DFT results

Q: What does ωB97M-V//ωB97X-D3(BJ) give for gaseous NO (name: nitric oxide)?
A: The N 2p contribution to the orbital occupied by the extra electron at the optimized anion geometry is 62 %, the O 2p contribution to the orbital occupied by the extra electron at the optimized anion geometry is 36 % and the r_rms (added-electron orbital, anion at its optimized geometry) is 1.3 Å.

Task: estimate the ωB97M-V//ωB97X-D3(BJ) result for gaseous HNO (name: nitroxyl).
Answer: N 2p contribution to the orbital occupied by the extra electron at the optimized anion geometry 56 %, O 2p contribution to the orbital occupied by the extra electron at the optimized anion geometry 41 % and r_rms (added-electron orbital, anion at its optimized geometry) 1.3 Å

Q: What does ωB97M-V//ωB97X-D3(BJ) give for gaseous SnCl2(NEtMe) (name: dichloro(ethylmethylamido)tin)?
A: The N 2p contribution to the orbital occupied by the extra electron at the optimized anion geometry is 72 %, the H 1s contribution to the orbital occupied by the extra electron at the optimized anion geometry is 12 %, the C 2p contribution to the orbital occupied by the extra electron at the optimized anion geometry is 6 %, the Cl 3p contribution to the orbital occupied by the extra electron at the optimized anion geometry is 5 % and the r_rms (added-electron orbital, anion at its optimized geometry) is 1.6 Å.

Q: What does ωB97M-V//ωB97X-D3(BJ) give for gaseous CuCl(N2) (name: chloro(dinitrogen)copper)?
A: The N 2p contribution to the orbital occupied by the extra electron at the optimized anion geometry is 84 %, the Cu 4s contribution to the orbital occupied by the extra electron at the optimized anion geometry is 7 %, the residual weight of the relaxed anion's extra-electron orbital after projecting out the occupied free-atom shells is 6 % and the r_rms (added-electron orbital, anion at its optimized geometry) is 1.7 Å.

Q: What does ωB97M-V//ωB97X-D3(BJ) give for gaseous SnCl2(NEt2) (name: dichloro(diethylamido)tin)?
A: The N 2p contribution to the orbital occupied by the extra electron at the optimized anion geometry is 72 %, the H 1s contribution to the orbital occupied by the extra electron at the optimized anion geometry is 11 %, the C 2p contribution to the orbital occupied by the extra electron at the optimized anion geometry is 6 %, the Cl 3p contribution to the orbital occupied by the extra electron at the optimized anion geometry is 5 % and the r_rms (added-electron orbital, anion at its optimized geometry) is 1.6 Å.